DFT results

Within HSE06 on r²SCAN geometries, an O atom (bonded to 2 In and 1 Ga; 2.66 Å from the defect) at interstitial H (charge +1; as a hydroxyl; nearest metals In at 2.5 Å, Zn at 2.6 Å, Zn at 2.8 Å, Ga at 2.9 Å and Zn at 3.2 Å) in InGaZnO4 in a low-density amorphous state at 5.53 g/cm³ (remark: such values missed their lab check; a learned potential made the glass) is found to have a quadrupole coupling C_Q of ¹⁷O of 4.99 MHz.